Simulation summary

formula & system & functional & remark & result \\
\hline
the gas-phase dissociative ionization e⁻ + ScCl3(OH2) → ScCl2(OH2) + Cl⁺ + 2 e⁻ & - & PBE0-D3(BJ)//ωB97X-D3(BJ) & not checked against measurements & thermochemical threshold at 0 K 18.11 eV \\
SbMe3 adsorbed on bare Cu(111) & coverage 1.14 per nm², intact & r²SCAN+rVV10 & - & shortest adsorbate–surface Sb–Cu distance 2.72 Å; largest Δd(Sb-C) on adsorption -0.010 Å \\
gas-phase reaction Ru(iPr-amd)2(CO)2 → Ru(iPr-amd)(CO)2 + iPr-amd & iPr-amd: N,N'-diisopropylacetamidinato & a collision-limit estimate on ωB97M(2)//PBE0-D3(BJ) & not checked against measurements & log10 of the upper-bound first-order rate constant (s⁻¹) in the high-pressure limit at 200 °C -15.4; log10 of the upper-bound first-order rate constant (s⁻¹) in the high-pressure limit at 300 °C -8.6; log10 of the upper-bound first-order rate constant (s⁻¹) in the high-pressure limit at 400 °C -3.9 \\
TiO2 (anatase, 8 f.u.) with Pb on 1 of the Ti sites and 2 H in interstitial positions & lowest arrangement found, stress-free, space group P2 & r²SCAN+rVV10 & not checked against measurements & average Ti bond length 1.931 Å; effective co-ordination number of titanium 5.6; average Pb bond length 2.491 Å; effective co-ordination number of lead 5.9; average H bond length 0.975 Å; effective co-ordination number of hydrogen 1 \\